Calculated properties

compound  space group  theory  remark  result  experimental value
orthorhombic MnTa2O6 (manganese tantalate)  Pbcn  r²SCAN+U and HSE06  -  electronic permittivity 4.39; ionic permittivity 14.3; refractive index 2.09; birefringence 0.071; reflectance below the gap 0.125; electronic polarisability 13.5 Å³ per formula unit  size of the birefringence 0.15 (manganotantalite, single crystal, at 589 nm)
cubic B3LiN6Sr4  Im-3m  r²SCAN  has imaginary modes  electronic permittivity 3.89; refractive index 1.97; birefringence 0.000; reflectance below the gap 0.107; electronic polarisability 24.2 Å³ per formula unit; highest polar longitudinal frequency 1732 cm-1  -
trigonal SrV2O6 (strontium metavanadate)  P-31m  r²SCAN  has imaginary modes  electronic permittivity 5.78; refractive index 2.40; birefringence 0.725; reflectance below the gap 0.170; electronic polarisability 16.7 Å³ per formula unit; highest polar longitudinal frequency 740 cm-1  -
MFM-300(V) (C16H8O10V2)  -  r²SCAN+rVV10 and HSE06  -  electronic permittivity 2.15; ionic permittivity 0.68; refractive index 1.47; birefringence 0.163; reflectance below the gap 0.036; electronic polarisability 45.5 Å³ per formula unit  -
SrY2O4  Cmcm  r²SCAN  -  electronic permittivity 3.82; ionic permittivity 14.2; refractive index 1.96; birefringence 0.072; reflectance below the gap 0.104; electronic polarisability 12.0 Å³ per formula unit  -
trigonal AlF6LiMg  P321  HSE06  -  electronic permittivity 1.94; refractive index 1.39; birefringence 0.007; reflectance below the gap 0.027; electronic polarisability 5.09 Å³ per formula unit  -
trigonal AlF6LiPd  P-31c  r²SCAN and HSE06  -  electronic permittivity 2.34; ionic permittivity 3.35; refractive index 1.53; birefringence 0.010; reflectance below the gap 0.044; electronic polarisability 7.22 Å³ per formula unit  -
trigonal Bi2O6Sr  P-31m  r²SCAN  -  electronic permittivity 4.05; ionic permittivity 6.79; refractive index 2.01; birefringence 0.319; reflectance below the gap 0.113; electronic polarisability 17.4 Å³ per formula unit  -
monoclinic CsCOF3 (cesium trifluoromethoxide)  P21/c  r²SCAN  -  electronic permittivity 1.98; ionic permittivity 3.23; refractive index 1.41; birefringence 0.015; reflectance below the gap 0.029; electronic polarisability 6.40 Å³ per formula unit  -
BaSn(AsO4)2  P-3  HSE06  -  electronic permittivity 3.03; refractive index 1.74; birefringence 0.004; reflectance below the gap 0.073; electronic polarisability 17.0 Å³ per formula unit  -
tetragonal Ga2MgTe4  I-4  r²SCAN and r²SCAN+rVV10  -  electronic permittivity 7.73; ionic permittivity 2.52; refractive index 2.78; birefringence 0.072; reflectance below the gap 0.222; electronic polarisability 36.9 Å³ per formula unit  -
Lu3Ga5O12 garnet  -  r²SCAN  -  electronic permittivity 3.88; ionic permittivity 9.32; refractive index 1.97; birefringence 0.000; reflectance below the gap 0.107; electronic polarisability 26.3 Å³ per formula unit  -
orthorhombic BaCuLaSe3  Cmcm  r²SCAN and r²SCAN+rVV10  -  electronic permittivity 6.59; ionic permittivity 7.36; refractive index 2.57; birefringence 0.176; reflectance below the gap 0.193; electronic polarisability 25.7 Å³ per formula unit  -
rhombohedral SnS2 (tin disulfide)  R-3m  r²SCAN and r²SCAN+rVV10  -  electronic permittivity 5.57; ionic permittivity 5.51; refractive index 2.36; birefringence 0.702; reflectance below the gap 0.164; electronic polarisability 11.1 Å³ per formula unit  SnS2 (CdI2 type, P-3m1): size of the birefringence 0.69 (single crystal, at 690 nm); SnS2 (P-3m1): electronic permittivity 7.6 (in the basal plane, infrared reflectivity), refractive index 2.85 (at 589 nm, middle principal value)
orthorhombic F4FeMg  Cmmm  HSE06  -  electronic permittivity 2.13; refractive index 1.46; birefringence 0.029; reflectance below the gap 0.035; electronic polarisability 4.54 Å³ per formula unit  -
monoclinic Ge2K2O7Zr  C2/c  HSE06  -  electronic permittivity 3.07; refractive index 1.75; birefringence 0.065; reflectance below the gap 0.075; electronic polarisability 16.9 Å³ per formula unit  -